Simulation summary

Within rev-vdW-DF2, monoclinic BeSnF4 in P2/c, no. 13 is found to have a calculated density of 3.81 g/cm3.
Within r²SCAN, tetragonal LiLaSiS4 in I-4, no. 82 is found to have a calculated density of 3.26 g/cm3, an energy relative to the most stable decomposition products of 43 meV per atom and a cohesive energy of the solid of 4.74 eV per atom.
trigonal NaMnTiF6 in P-31c, no. 163 was studied in r²SCAN, where its calculated density equals 3.30 g/cm3, its energy relative to the most stable decomposition products equals 40 meV per atom and its cohesive energy of the solid equals 4.82 eV per atom.
Within GGA-PBE, monoclinic Rb4ZnO3 in C2/c, no. 15 is found to have a calculated density of 3.92 g/cm3 and a cohesive energy of the solid of 2.86 eV per atom.
Within r²SCAN, trigonal KFe3VO7 in P3, no. 143 is found to have a calculated density of 3.87 g/cm3, a cohesive energy of the solid of 5.26 eV per atom and a density of states at the Fermi level of 0.252 per eV per atom.
rhombohedral zirconium vanadate in R-3m, no. 166 was studied in r2SCAN+U, where its calculated density equals 2.55 g/cm3 and its energy relative to the most stable decomposition products equals -38 meV per atom. Experimentally, ZrV2O7 (cubic, Pa-3) has a density of 3.0223 g/cm³ (ceramic, 300 K, XRD Rietveld refinement).
hexagonal lanthanum bromide in P63/m, no. 176 was studied in r²SCAN, where its calculated density equals 4.94 g/cm3 and its cohesive energy of the solid equals 4.28 eV per atom. Experiment gives it a density of 5.1 g/cm³ and a cohesive energy of 4.32 eV per atom (heats of formation).
monoclinic Mn7O12 in C2/m, no. 12 was studied in GGA-PBE, where its calculated density equals 4.58 g/cm3, its energy relative to the most stable decomposition products equals 3 meV per atom and its cohesive energy of the solid equals 5.08 eV per atom.
Within r2SCAN+rVV10, tetragonal K2PdBr5 in P4/mcc, no. 124 is found to have a calculated density of 3.72 g/cm3, an energy relative to the most stable decomposition products of 24 meV per atom and a cohesive energy of the solid of 2.89 eV per atom.
Within r²SCAN, hexagonal potassium bismuthide in P63/mmc, no. 194 is found to have a calculated density of 2.99 g/cm3 and a cohesive energy of the solid of 1.72 eV per atom. As measured, it has a density of 2.98 g/cm³.
tetragonal CsFeS2 in I-4m2, no. 119 was studied in GGA-PBE, where its calculated density equals 4.07 g/cm3, its energy relative to the most stable decomposition products equals 182 meV per atom and its cohesive energy of the solid equals 3.66 eV per atom. As measured, CsFeS2 (Immm) has a density of 3.64 g/cm³ (X-ray density, X-ray diffraction).
TaN in P-62m was studied in r²SCAN, where its calculated density equals 14.25 g/cm3, its energy relative to the most stable decomposition products equals -108 meV per atom, its cohesive energy of the solid equals 7.73 eV per atom and its density of states at the Fermi level equals 0.082 per eV per atom. Measurements on it find a density of 13800 kg/m³ (ε, hexagonal) and a cohesive energy of 7.8 eV per atom (hexagonal, atomization enthalpy at 298 K, thermochemical cycle).